Computed values

HfSe3 [P21/m], -1% biaxial strain in the (001) plane
functional: TASK
50th-percentile optical transition energy: 5.100 eV

Al2 La1 O6 Sc1 [P-3m1], +0.5% uniaxial deformation along [11-20]
functional: DFT (PBEsol)
50th-percentile optical transition energy: 8.712 eV
energy relative to the unstrained structure: 0.097 meV/atom
uniaxial stress σ (positive in tension): 0.621 GPa

Hg2 Mg2 S1 Se3 [Pm]
functional: MVS
50th-percentile optical transition energy: 6.445 eV

PbTe [P63/mmc], +2% uniaxial strain along [0001], other dimensions held
functional: DFT (PBEsol)
50th-percentile optical transition energy: 2.165 eV
energy relative to the unstrained structure: 3.053 meV/atom
uniaxial stress σ (positive in tension): 1.472 GPa

KBi2NbO6 [R3]
functional: TASK
50th-percentile optical transition energy: 7.168 eV

Cr1 S2 [Fmm2]
functional: rev-vdW-DF2
50th-percentile optical transition energy: 2.820 eV

calcite-type GaBO3
functional: LAK
50th-percentile optical transition energy: 12.83 eV

In1 O3 Sn1 [P-31m]
functional: mTASK
50th-percentile optical transition energy: 8.251 eV

Al1 Cu1 Hg2 Te4 [Pmn2_1]
functional: r2SCAN meta-GGA
50th-percentile optical transition energy: 3.504 eV

Ca2 H2 O3 [P-3m1], +1.6% uniaxial deformation along [11-20]
functional: HSE06+BSE
50th-percentile optical transition energy: 8.911 eV

Ca3 Po4 Sr1 [Pm-3m]
functional: DFT-LDA
50th-percentile optical transition energy: 4.024 eV

CH6N3O4Re [P-1], P = 6 GPa
functional: rVV10
50th-percentile optical transition energy: 7.111 eV